Simulation summary

tetragonal Ag2LiSO4F (#111) by DFT-PBEsol (remark: doubtful: the cell and its end members may not have kept one structure) -> energy of mixing from Ag3SO4F and Li3SO4F in the P-43m structure 15.84 meV/atom
tetragonal TiLaO (#129) by hybrid DFT (HSE06) -> elastic constant C13 59.04 GPa, elastic constant C33 193.3 GPa, elastic constant C44 56.84 GPa, largest spin moment on one atom 0.645 μB, Poisson's ratio (Hill average) 0.254, longitudinal speed of sound in a polycrystal 5.480 km/s